Simulation summary

Within r2SCAN, Ti2AuN (space group No. 63) is found to have a states at the Fermi level of 0.36 per eV per atom.

Within r2SCAN, CaU3P4 (space group No. 65) is found to have a states at the Fermi level of 0.74 per eV per atom.

Within r2SCAN, Y3InC (space group Pm-3m) is found to have a states at the Fermi level of 0.067 per eV per atom.

SrAu9Zn3 (space group No. 12) was studied in r2SCAN, where its states at the Fermi level equals 0.29 per eV per atom.

La2Pd3PtAl4 (space group No. 115) was studied in r2SCAN, where its states at the Fermi level equals 0.73 per eV per atom.

Within r2SCAN, Ni2Pd2SnSi (space group No. 99) is found to have a states at the Fermi level of 0.19 per eV per atom.

Sc2CoIr3Si4 (space group No. 115) was studied in r2SCAN, where its states at the Fermi level equals 0.57 per eV per atom.

Within r2SCAN, MgIrPtB (space group Amm2) is found to have a states at the Fermi level of 0.21 per eV per atom.

SrLa2Ge6 (space group P6/mmm) was studied in r2SCAN, where its states at the Fermi level equals 0.52 per eV per atom.

In4PbBi3 (space group No. 140) was studied in r2SCAN+rVV10, where its states at the Fermi level equals 0.41 per eV per atom.

Within r2SCAN, La2Ni2GaAl (space group No. 6) is found to have a states at the Fermi level of 0.75 per eV per atom.

Y3W2N6 (space group No. 139) was studied in r2SCAN, where its states at the Fermi level equals 0.21 per eV per atom.

Within r2SCAN, TaCo3In2 (space group P4/mmm) is found to have a states at the Fermi level of 0.33 per eV per atom.

Within r2SCAN, Y5GeSe4 (space group No. 87) is found to have a states at the Fermi level of 0.39 per eV per atom.

Within r2SCAN, ScIrSn2 (space group No. 63) is found to have a states at the Fermi level of 0.39 per eV per atom.

Within r2SCAN, PtAuSn2 (space group P-3m1) is found to have a states at the Fermi level of 0.45 per eV per atom.

Mg4AgZn2 (space group R-3m) was studied in r2SCAN, where its states at the Fermi level equals 0.31 per eV per atom.

Sc4FeSb (space group No. 15) was studied in r2SCAN, where its states at the Fermi level equals 0.56 per eV per atom.

Within r2SCAN, BaLa2MgRu (space group No. 123) is found to have a states at the Fermi level of 0.70 per eV per atom.

Within r2SCAN, SrFeRhP2 (space group No. 119) is found to have a states at the Fermi level of 0.82 per eV per atom.

Within r2SCAN, Sc12RhIn3 (space group No. 123) is found to have a states at the Fermi level of 0.75 per eV per atom.

Within r2SCAN, Mg3Pd4Bi (space group No. 166) is found to have a states at the Fermi level of 0.28 per eV per atom.

Y4PtPS2 (space group No. 10) was studied in r2SCAN, where its states at the Fermi level equals 0.51 per eV per atom.

Y3Pd8Cu (space group R3m) was studied in r2SCAN, where its states at the Fermi level equals 0.49 per eV per atom.

Within r2SCAN, Y2HfIr4Ga3 (space group No. 115) is found to have a states at the Fermi level of 0.43 per eV per atom.

Within r2SCAN+U, Sr3FeSb2O9 (space group No. 12) is found to have a states at the Fermi level of 0.057 per eV per atom.

YRhCuAu (space group No. 47) was studied in r2SCAN, where its states at the Fermi level equals 0.11 per eV per atom.

Y3Mg3RhAl2 (space group No. 189) was studied in r2SCAN, where its states at the Fermi level equals 0.84 per eV per atom.

Hf5ZnSb3 (space group No. 193) was studied in r2SCAN, where its states at the Fermi level equals 0.41 per eV per atom.

Within r2SCAN+U, In2CrF4 (space group No. 139) is found to have a states at the Fermi level of 0.19 per eV per atom.

BaYPt (space group No. 129) was studied in r2SCAN, where its states at the Fermi level equals 1.15 per eV per atom.

LaNi2Si2 (space group No. 129) was studied in r2SCAN, where its states at the Fermi level equals 0.64 per eV per atom.